Compound & Symmetry & Case & Method & Remark & Result \\
\hline
Sr3Hf2S7 & I4/mmm & - & vdW-DF & - & computed VBM–CBM gap 0.55 eV \\
Cs₃MoO₃H₃ & R3 & uniaxial [1-100] strain of -1% & MACE-MPA-0 (machine-learned potential) & - & strain energy 0.236 meV per atom; uniaxial normal stress (compression negative) -0.351 GPa \\
ReSTe & Cm & - & SevenNet-0 (machine-learned potential) & doubtful: it includes the strain energy of another functional's geometry & enthalpy of formation -0.23 eV/atom \\
Co₄NiAg₃ & R-3m & constrained to the Co₄NiCu₃ lattice & AM05 & - & computed VBM–CBM gap 0.00 eV \\
Hg2ZnS2Se & I4mm & - & OFR2 & - & cell volume per atom 20.3 A^3/atom \\
V₄W & I4/m & - & PET-OMat-S (machine-learned potential) & - & enthalpy of formation -0.03 eV/atom \\
C₄H₇BrINTe₂ & Cc & - & DFT (PBEsol) & - & harmonic mean of the directional hole effective masses 2.265 m₀ \\
Co₃Pd₂Ni₃ & P3m1 & - & AM05 & doubtful: it includes the strain energy of another functional's geometry & enthalpy of formation 0.08 eV/atom \\
hexagonal boron nitride & - & uniaxial [1-100] strain of -2.4% & rev-vdW-DF2 & doubtful & harmonic mean of the directional hole effective masses 1.126 m₀ \\
W2Ir3Co3 & P-6m2 & -0.75% biaxial strain in the (11-20) plane & PET-OMat-S (machine-learned potential) & - & strain energy 2.860 meV per atom; mean biaxial stress (tension positive) -4.582 GPa \\
TiTcNiAl & F-43m & constrained to the TiTcPtAl lattice & r2SCAN meta-GGA & - & ⟨dNN⟩ 2.655 Å; average distance from the Ni site to its 8 nearest neighbors 2.655 Å \\
In6NP4As & P3m1 & - & DFT (PBEsol) & - & Hill-averaged shear modulus GH 29.04 GPa; E_Hill 76.33 GPa; elastic stiffness c11 109.8 GPa; elastic stiffness c12 48.68 GPa; elastic stiffness c13 42.00 GPa; elastic stiffness c33 131.6 GPa \\
PdSiS & Pca2₁ & - & r2SCAN meta-GGA & - & computed Eg^dir 1.026 eV \\
ordered Hg₀.₂₅Zn₀.₇₅S & P3m1 & under biaxial strain of +1% in the (0001) plane & r2SCAN meta-GGA & without LO-TO splitting & highest phonon wavenumber at q = 0 (without LO–TO splitting) 336 cm^-1 \\
CaLaAu₂Pb₂ & P-3m1 & - & DFT (PBEsol) & - & elastic stiffness c33 66.46 GPa; elastic stiffness c44 31.60 GPa; isotropic Poisson ratio (VRH) 0.280; vL (polycrystal) 3.126 km s⁻¹; S-wave velocity of the polycrystalline material 1.728 km s⁻¹; θD from the mean sound velocity 195.6 K \\
ordered Mg₀.₅Zn₀.₅Pt₃ & Fm-3m & - & PET-OMAD-S (machine-learned potential) & - & cell volume per atom 14.8 A^3/atom \\
CdGa2PbAs4 & I-42m & - & PET-OMat-S+D3(BJ) (machine-learned potential) & - & lowest zone-center optical phonon frequency (negative if imaginary) 39.39 cm^-1 \\
MoVPt₂Te₈ & P2 & - & MS-B86bl & doubtful & magnetization M 0.04 Bohr magnetons per atom \\
Al₆C₃N₂ & R-3m & uniaxial [1-100] strain of -0.5% & HSE06 hybrid DFT & - & computed VBM–CBM gap 0.28 eV \\
ordered Al₀.₂₅In₀.₁₂₅Ga₀.₆₂₅As₀.₈₇₅Sb₀.₁₂₅ & Pm & uniaxial [001] strain of -0.5% & HSEsol & - & computed VBM–CBM gap 0.37 eV \\
FeCo₆Pt₇ & C2/m & under biaxial strain of +2% in the (001) plane & DFT (PBEsol) & - & first-shell Co bond distance (max.) 2.683 Å; (001) out-of-plane strain -1.737 % \\
Pb₄SnS₃Se₂ & I4/mmm & - & PET-MAD-S 1.6 (machine-learned potential) & - & bulk modulus K 52 GPa \\
InGeP & P3m1 & -0.75% biaxial strain in the (0001) plane & SG4 & - & strain energy 1.317 meV per atom; mean biaxial stress (tension positive) -1.077 GPa \\
IrSbSe & P2₁/c & constrained to the IrSbTe lattice & TM & doubtful: the gap is so narrow that the bands may be crossed or inverted & computed Eg^dir 0.638 eV \\